Calculated properties

| Compound | Space group | Theory | Result |
|---|---|---|---|
| tetragonal La₂ZnO₂ (lanthanum zinc oxide) | I4/mmm, no. 139 | r2SCAN meta-GGA | mean La Bader volume 22.0 Å³; mean Zn Bader volume 36.6 Å³; mean O Bader volume 14.5 Å³ |
| HoMoO4Br | P-1 | r2SCAN meta-GGA | mean Ho Bader volume 13.6 Å³; mean Mo Bader volume 10.6 Å³; mean O Bader volume 15.7 Å³; mean Br Bader volume 35.0 Å³ |
| tetragonal Ca₂Ni₄CuGe₃ (calcium nickel copper germanide) | P4̄m2, no. 115 | r2SCAN meta-GGA | mean Ca Bader volume 12.9 Å³; mean Ni Bader volume 15.3 Å³; mean Cu Bader volume 14.7 Å³; mean Ge Bader volume 18.9 Å³ |
| orthorhombic C₆H₃ClN₂O₄ | P2₁2₁2₁, no. 19 | r²SCAN+rVV10 | mean C Bader volume 9.9 Å³; mean H Bader volume 5.6 Å³; mean O Bader volume 15.8 Å³; mean N Bader volume 6.8 Å³; mean Cl Bader volume 28.7 Å³ |